First-principles data

compound, symmetry, system, method, remark, result
*MoO2F2 → *MoO2F + *F on Mo(110) predosed with silicon to 10.7 atoms nm⁻², -, 1.12 nm² cell, r²SCAN+rVV10//rev-vdW-DF2, "the same calculation in rev-vdW-DF2 missed its lab check on clean surfaces' barriers; no saddle, as the path falls straight to the products", energy of the proposed path's top relative to the gas-phase reactant -2.68 eV
amorphous In-Ga-Zn oxide (In:Ga:Zn = 1:4:1), -, "O atom (neighbours Ga at 1.83 Å (which has 5 O), Ga at 1.86 Å (4 O), Zn at 2.06 Å (5 O)), defect-free, quenched sample 1, 1 eV broadening, energy scale calibrated to ZnO's measured peak", r²SCAN with half a core hole, such values missed their lab check; a learned potential made the glass, onset of the O K-edge absorption (where the cross-section reaches 0.25 Mb) 532.57 eV; centroid of the O K-edge absorption (over 528 to 548 eV) 539.18 eV; peak energy of the O K-edge absorption (1st of 3 peaks) 535.0 eV; peak energy of the O K-edge absorption (2nd of 3 peaks) 536.9 eV; peak energy of the O K-edge absorption (3rd of 3 peaks) 539.9 eV
reaction Rh(Me-amd)(CO)* → Rh(Me-amd)* + CO* on Si-terminated MnP-type RhSi(011) (axes b < a < c) precovered with 15.2 Si per nm², -, "1.58 nm² cell, Me-amd: N,N'-dimethylacetamidinate", rev-vdW-DF2, "this method missed its lab check on clean surfaces' barriers; the surface itself rearranges; an adsorbed state may be short-lived; the barrier may be far too high, as the path may not begin at the reactant's lowest pose", activation barrier from the adsorbed reactant 0.94 eV
pre-reaction complex of the gas-phase protolysis BBr3 + HN(CH3)2 → BBr2N(CH3)2 + HBr, -, singlet, PBE0-D3(BJ)//ωB97X-D3(BJ), not checked against measurements, enthalpy at 298 K relative to the separated reactants -145.2 kJ/mol
free-standing (010) slab of polar orthorhombic (Pca21) Hf0.5Zr0.5O2 with 6 cation layers, -, "polar axis c, Hf and Zr in alternate planes, 2×1 cell, bare, doped with 1 Ti for Hf per 53 Å² cell, dopants in the middle layers", LDA on r²SCAN+rVV10 geometries, not checked against measurements, solution energy (taking up rutile TiO2 and giving off monoclinic HfO2) 0.188 eV per Ti; magnitude of the change on doping in the vacuum-level step 0.20 eV
AlHCl(ads) on RuAl(110) with Al/Ru termination, -, -, r²SCAN+rVV10//rev-vdW-DF2, the same calculation in rev-vdW-DF2 missed its lab check; the slab's lower magnetic state isn't used, formation energy (against Al(s) and HCl(g)) -3.63 eV
amorphous In-Ga-Zn oxide (In:Ga:Zn = 10:1:1), -, "In atom (bonded to 6 O; 2.63 Å from the defect) at interstitial H (charge -1; as a hydroxyl; nearest metals Zn at 2.5 Å, In at 2.6 Å, In at 2.8 Å, In at 2.9 Å and In at 3.3 Å)", HSE06 on r²SCAN geometries, "such values missed their lab check, which had only other elements; a learned potential made the glass; it may ionize in a larger cell; metals trap two of the electrons, and in HSE06 such forms are almost never as stable as charge +1; the sign means little, as η is near 1", quadrupole coupling C_Q of ¹¹⁵In -342 MHz
baddeleyite-type HfO2, -, "(Y_Hf + H_i) complex, charge -1, spin 1/2, about C1 symmetry, nucleus: Y with 7 O at 2.15 to 2.35 Å and 1 H at 2.73 Å, part of the defect, 4.23 Å from the atom with the most spin", DD-PBE0 on HSE06 geometries, this charge is never the stable one, net spin on the atom (in its Voronoi cell) 0.000 electrons
Mg in place of Hf at the 180° domain wall on (010) in polar orthorhombic (Pca21) HfO2, -, "with the tetragonal pattern kept and the polar layers in register, charge -2, defect at (0, 0, 0) of the non-polar parent's cell, one defect per 53 Å² of wall, wall moving with oxygen staying in its cation tetrahedron", r²SCAN on r²SCAN+rVV10 geometries, not checked against measurements, barrier for the same area of wall without the defect 0.282 eV
ScAl, "Pm-3m, no. 221", "Au_Sc center, rich limits set by the pure elements or spontaneous vacancies, ignoring other compounds", RPBE on r²SCAN geometries, not checked against measurements, "solution energy (Sc-rich, Au from bulk Au) 0.24 eV; solution energy (Al-rich, Au from bulk Au) -0.63 eV"
amorphous Ta2O5 with 4.7 OH groups/nm², -, "surface Ta atom (bonded to 5 O, and to N of the adsorbate; 3.8 Å below the adsorbate-free surface's top heavy atom) beside intact adsorbed aniline, coverage 0.79 per nm²", r²SCAN ΔSCF on r²SCAN+rVV10 geometries, "its lab check passed, but had no case like this; one small patch, and a learned potential made the glass; the surface is metastable, as it has a lower form; less sure for a transition metal in a compound", core-level Ta 4f7/2 binding-energy shift (relative to the substrate's own line) -0.30 eV; initial-state part of the Ta 4f7/2 shift (relative to the substrate's own line) -0.26 eV; final-state (screening) part of the Ta 4f7/2 shift (relative to the substrate's own line) -0.04 eV
"TS(IrCl(CO)3 + SiHCl3 → Ir(SiCl3)(CO)3 + HCl, gas-phase silylation)", -, "singlet path, step 2 of 2", ωB97X-D3(BJ), -, Ir-Cl distance (bond that the reaction breaks) 2.58 Å; Ir-Cl Mayer bond order (bond that the reaction breaks) 0.36; H-Si distance (bond that the reaction breaks) 3.75 Å; H-Si Mayer bond order (bond that the reaction breaks) 0.00; Ir-Si distance (bond that the reaction forms) 2.31 Å; Ir-Si Mayer bond order (bond that the reaction forms) 0.90
β-Ga2O3, -, "Mg_Ga center, octahedral Ga site, charge -1", HSE06 (partly with r²SCAN force constants) + T-matrix, not checked against measurements; the defect's scattering is probably a little low; a charged defect's resonance can depend on the cell's size, "lowest resonant phonon-scattering frequency (sharp or broad, from the scattering phase shifts) 5.8 THz"
interface-adjacent H interstitial in the Al2O3/Al0.25Ga0.75N(0001) heterostructure, -, "4.6 Å into the amorphous Al2O3 from interface 2, the N face, (000-1), of Al0.25Ga0.75N against Al2O3, bonded to 1 O at charge +1, bonded to 1 Al at charge -1", r2SCAN meta-GGA, one site in one model; shallow levels aren't counted; its depth differs with its charge, stable charge with the Fermi level at the VBM of Al0.25Ga0.75N 1 e; stable charge with the Fermi level at the CBM of Al0.25Ga0.75N -1 e
"Y+Mo co-substituted HfO2 with the tetragonal P42/nmc structure (cation-site fractions: 6.25% Y, 3.12% Mo)", -, "stress-free, one quasi-random Hf29Y2MoO64 cell", HSE06 on r²SCAN+rVV10 geometries, the same calculation in r2SCAN+rVV10 missed its lab check, energy relative to the polar Pca21 phase 34.3 meV per formula unit
SiO2 on (001)-oriented Si0.75Ge0.25 strained to match the silicon lattice, -, Si atom (bonded to 3 O at 1.63 to 1.65 Å and 1 Si at 2.52 Å; 1.3 Å from the defect's centre; 4.7 Å into the amorphous SiO2 from the interface) at an O vacancy (charge 0; 5.6 Å into the amorphous SiO2 from the interface) in a stack, r²SCAN ΔSCF on HSE06 geometries, atoms' shifts narrowly missed their lab check; one small model of the interface; the alloy is an ordered stand-in; the frozen core made Si's shifts 12% too large in test molecules; includes this model's interface dipole, core-level Si 2p binding-energy shift (relative to the mean line inside the Si0.75Ge0.25 without the defect) 3.60 eV
bixbyite In2O3, "Ia-3, no. 206", "(Ti_In + O_i) complex, charge -1, on the In site with 6 O at 2.13 to 2.23 Å, atom: O with 1 Ti at 1.81 Å and 2 In at 2.14 to 2.22 Å, part of the defect", PBEsol ΔSCF on r²SCAN geometries, such values missed their lab check, core-level O 1s binding-energy shift (relative to the perfect crystal) -1.08 eV
Ir(100) with adsorbed CHCHCCHCO, -, -, rev-vdW-DF2, this method missed its lab check, "formation energy (against CH4(g), H2O(g) and H2(g)) 4.20 eV"
zero-bias (short-circuit) capacitor with Rh(110) contacts on both faces of a P42/nmc HfO2(100) layer, -, "8 cation planes thick, clamped to the polar phase's lattice, pseudocubic indices, fourfold axis in the plane along the polar phase's long axis, fcc Rh strained to fit the film, abrupt single-domain model, planes counted from an interface, mean of both sides", r²SCAN+rVV10, not checked against measurements, density of states at the Fermi level in cation plane 1 0.0845 per eV per cation; density of states at the Fermi level in cation plane 2 0.00415 per eV per cation; density of states at the Fermi level in cation plane 3 0.000385 per eV per cation; density of states at the Fermi level in cation plane 4 3.15e-05 per eV per cation
cubic BN, -, "(C_B + Va_B) complex, charge 0, spin 1, about Cs symmetry, nucleus: N with 3 B at 1.51 to 1.52 Å, with the most spin", r²SCAN on HSE06 geometries, in a test radical the isotropic part was over 25% off the all-electron value, isotropic ¹⁴N hyperfine coupling a 29.5 MHz; axial ¹⁴N hyperfine coupling b (A∥ = a + 2b) 14.0 MHz
rock salt GaN with Be on 8.33% of the cation sites and Sn on 8.33% of the cation sites, -, "stress-free, one quasi-random Ga40Be4Sn4N48 cell", r2SCAN meta-GGA, not checked against measurements, lattice constant a 4.261 Å
Cr on 1L 1T-HfS2 (one adsorbed atom), -, -, transition-state theory on rev-vdW-DF2 with r²SCAN+rVV10's prefactor, the same calculation in r2SCAN+rVV10 missed its lab check on barriers; a closer site of lower spin may have been missed, rate per path of hopping in the easiest direction (25 °C) 64 s⁻¹; rate per path of hopping in the easiest direction (100 °C) 9800 s⁻¹; rate per path of hopping in the easiest direction (250 °C) 3e+06 s⁻¹; rate per path of hopping in the easiest direction (400 °C) 7.3e+07 s⁻¹
reaction Ni(iPr-amd)2(g) + 2 SiH3N(CH3)2(g) → NiSi2(s) + 7 C2H4(g) + 6 HCN(g) + 9 H2(g), -, "iPr-amd: N,N'-diisopropylacetamidinate", rev-vdW-DF2, "this method missed its lab check, putting depositions too far uphill", electronic reaction energy 16.08 eV; reaction free energy with each gas at 1 bar (200 °C) 0.49 eV; reaction free energy with each gas at 1 bar (300 °C) -2.24 eV; reaction free energy with each gas at 1 bar (400 °C) -4.97 eV
CH2NCCH on the (101) face of Al/Cu-terminated θ-CuAl2, -, -, rev-vdW-DF2, -, shortest bond from adsorbate C to surface Al 2.05 Å; shortest bond from adsorbate C to surface Cu 2.25 Å; shortest bond from adsorbate N to surface Al 2.15 Å; longest C-H bond length within the adsorbate 1.10 Å; C-C bond length within the adsorbate 1.32 Å; longest C-N bond length within the adsorbate 1.47 Å